First-principles data

YScO2(O2) (Cm) by G0W0@r2SCAN → calculated minimum direct G0W0 band gap without excitonic effects 6.35 eV
CH3NH3Na2InSi(BF4)2F6 (R3m, #160), gap: G0W0 by G0W0@r2SCAN → calculated minimum direct G0W0 band gap without excitonic effects 8.98 eV
K10Sn(PO4)4 (P1, #1), gap: G0W0 by G0W0@r2SCAN → calculated minimum direct G0W0 band gap without excitonic effects 7.13 eV
LiDy4Al2TaO12 (P-1, #2), gap: G0W0 by G0W0@r2SCAN (remark: 4f levels left out) → calculated minimum direct G0W0 band gap without excitonic effects 6.60 eV
K2BaMo2O8 (R3m, #160), gap: G0W0 by G0W0@r2SCAN → calculated minimum direct G0W0 band gap without excitonic effects 7.12 eV
winstanleyite (titanium tellurite), gap: G0W0 by G0W0@r2SCAN → calculated minimum direct G0W0 band gap without excitonic effects 4.65 eV
ZnTaO3 (P-1, #2) by G0W0@r2SCAN → calculated minimum direct G0W0 band gap without excitonic effects 3.33 eV
In2P2O7 (P21/c) by G0W0@r2SCAN → calculated minimum direct G0W0 band gap without excitonic effects 6.37 eV
SiO(SeO3) (Pnma), gap: G0W0 by G0W0@r2SCAN → calculated minimum direct G0W0 band gap without excitonic effects 7.36 eV
Li2Sn(OH)6·2H2O (P21/c, #14) by G0W0@r2SCAN → calculated minimum direct G0W0 band gap without excitonic effects 7.95 eV